Simulation summary

Task: estimate the HSE06 result for a Cd-for-In substitution (Cd_In) in cubic indium oxide (charge 0, spin 1/2, on the In site with 6 O at a mean 2.19 Å, about C2 symmetry, nucleus: In with 6 O at 2.17 to 2.19 Å, 2.19 Å from the atom with the most spin, mean of 2 alike) (remark: the isotropic part lacks core polarization).
Answer: principal ¹¹⁵In hyperfine coupling constant of smallest magnitude -75.8 MHz, A(¹¹⁵In) principal value (second largest in magnitude) -78.8 MHz and principal ¹¹⁵In hyperfine coupling constant of largest magnitude -79.8 MHz